DFT results

HSE06 hybrid DFT predicts that InSbO2 in R-3m has a density of states within about 0.2 eV of the Fermi energy of 0.136 states/eV per atom.
rev-vdW-DF2 gives WCo2 in Immm a density of states within about 0.2 eV of the Fermi energy of 1.325 states/eV per atom, an average electron speed at the Fermi level of 2.504 10⁵ m/s, a spin polarization P close to the Fermi level of -26.88 % and a highest spin magnetic moment among all atomic sites of 0.415 Bohr magnetons.
DFT (PBEsol) gives Ta2Ti2CN in P3m1 a density of states within about 0.2 eV of the Fermi energy of 0.669 states/eV per atom, an orientationally averaged unscreened plasma frequency of 2.880 eV, a basal-plane Drude plasma energy ħω_p of 2.713 eV, a c-axis Drude plasma frequency of 3.188 eV, a (ρλ)_avg over directions of 14.05 10⁻¹⁶ Ω m² and a resistivity–mean free path product in the basal plane of 15.42 10⁻¹⁶ Ω m².
HSE06 hybrid DFT gives PdSn in P6_3/mmc (on the lattice of AuSn) a density of states within about 0.2 eV of the Fermi energy of 0.432 states/eV per atom and an average electron speed at the Fermi level of 9.858 10⁵ m/s.
DFT-LDA predicts that Mn2CoGa in P4mm (on the lattice of Mn2CoAl) has a density of states within about 0.2 eV of the Fermi energy of 1.035 states/eV per atom, an average electron speed at the Fermi level of 1.661 10⁵ m/s, a spin polarization P close to the Fermi level of 36.42 % and a highest spin magnetic moment among all atomic sites of 2.796 Bohr magnetons.
MS-B86bl predicts that MoIr in P4/mmm has a density of states within about 0.2 eV of the Fermi energy of 0.496 states/eV per atom, an average electron speed at the Fermi level of 7.403 10⁵ m/s, an orientationally averaged unscreened plasma frequency of 7.518 eV, a basal-plane Drude plasma energy ħω_p of 7.762 eV, a c-axis Drude plasma frequency of 7.006 eV and a (ρλ)_avg over directions of 7.574 10⁻¹⁶ Ω m².
r2SCAN meta-GGA predicts that Ca3PdAl3Ge2 in P-62m (remark: doubtful) has a density of states within about 0.2 eV of the Fermi energy of 0.392 states/eV per atom.
r2SCAN meta-GGA predicts that Pt3GeSi2 in Cm (on the lattice of Pt3PdSi2) has a density of states within about 0.2 eV of the Fermi energy of 0.343 states/eV per atom, an orientationally averaged unscreened plasma frequency of 6.242 eV and a (ρλ)_avg over directions of 11.05 10⁻¹⁶ Ω m².
DFT-LDA predicts that Ti2W3 in R-3m (+1% biaxial strain in the (0001) plane) has a density of states within about 0.2 eV of the Fermi energy of 1.136 states/eV per atom, an elastic strain energy of 2.748 meV/atom and an average in-plane stress (tensile positive) of 3.116 GPa.
HSE06 hybrid DFT gives La3CoSn in Pm-3m a density of states within about 0.2 eV of the Fermi energy of 0.588 states/eV per atom, a polycrystalline shear modulus in the Voigt-Reuss-Hill approximation of 28.09 GPa, an isotropic Young's modulus in the Voigt–Reuss–Hill (VRH) scheme of 71.54 GPa, a C11 of 78.33 GPa, a C12 of 39.75 GPa and a C44 of 36.14 GPa.
rev-vdW-DF2 gives Sr2Ru2NiIrAs4 in C222 a density of states within about 0.2 eV of the Fermi energy of 0.601 states/eV per atom.
BLYP gives RbCo2P2 in I4/mmm a density of states within about 0.2 eV of the Fermi energy of 0.696 states/eV per atom.
DFT (PBEsol) predicts that Cu2Al in Cmmm has a density of states within about 0.2 eV of the Fermi energy of 0.251 states/eV per atom.
HSEsol predicts that Pt2Cu5Ni in I4/mmm (+1% biaxial strain in the (100) plane) (remark: doubtful: the average over energy may be far from the value at the Fermi level itself, and can even change the other way) has a density of states within about 0.2 eV of the Fermi energy of 0.347 states/eV per atom.
r2SCAN meta-GGA gives Nb3Au2 in I4/mmm (-1.5% uniaxial strain along [100]) a density of states within about 0.2 eV of the Fermi energy of 0.654 states/eV per atom, an elastic strain energy of 1.915 meV/atom and a tension-positive uniaxial stress of -2.105 GPa.
HSE06 hybrid DFT predicts that Ta2TiWSi4 in Pmm2 has a density of states within about 0.2 eV of the Fermi energy of 0.319 states/eV per atom.
r2SCAN meta-GGA gives Co4PtAl5 in P4/mmm (+1.12% shear strain between [110] and [001]) a density of states within about 0.2 eV of the Fermi energy of 0.290 states/eV per atom, an elastic strain energy of 0.593 meV/atom and a σ_shear of 1.455 GPa.
DFT (PBEsol) predicts that VMo2 in C2/m has a density of states within about 0.2 eV of the Fermi energy of 0.557 states/eV per atom, a polycrystalline shear modulus in the Voigt-Reuss-Hill approximation of 106.0 GPa, an isotropic Young's modulus in the Voigt–Reuss–Hill (VRH) scheme of 279.2 GPa, a VRH Poisson's ratio of 0.318, a longitudinal acoustic velocity (polycrystalline average) of 6.539 km s⁻¹ and a vt (polycrystal) of 3.380 km s⁻¹.
vdW-DF-cx gives Zr2CrMn2Fe in C2/m (remark: doubtful) a density of states within about 0.2 eV of the Fermi energy of 0.864 states/eV per atom, a spin polarization P close to the Fermi level of 9.87 % and a highest spin magnetic moment among all atomic sites of 1.919 Bohr magnetons.
DFT (PBEsol) gives Co2PdSi2 in P4/mbm a density of states within about 0.2 eV of the Fermi energy of 0.545 states/eV per atom, a polycrystalline shear modulus in the Voigt-Reuss-Hill approximation of 96.22 GPa, an isotropic Young's modulus in the Voigt–Reuss–Hill (VRH) scheme of 253.4 GPa, a C11 of 369.5 GPa, a C12 of 184.1 GPa and a C13 of 138.3 GPa.
r2SCAN meta-GGA gives stannite Cu2MnSnSe4 (+1% biaxial strain in the (001) plane) a density of states within about 0.2 eV of the Fermi energy of 0.043 states/eV per atom, a spin polarization P close to the Fermi level of 58.49 %, a highest spin magnetic moment among all atomic sites of 4.411 Bohr magnetons, an elastic strain energy of 0.954 meV/atom and an average in-plane stress (tensile positive) of 0.643 GPa.
DFT-LDA predicts that Sc3Ru2Ni in P4/mmm has a density of states within about 0.2 eV of the Fermi energy of 0.370 states/eV per atom.
OFR2 gives RuNiCuAl2 in I4mm (+2.4% uniaxial strain along [110]) a density of states within about 0.2 eV of the Fermi energy of 0.455 states/eV per atom.
DFT (PBEsol) predicts that V2TiSiC4 in P3m1 has a density of states within about 0.2 eV of the Fermi energy of 0.519 states/eV per atom.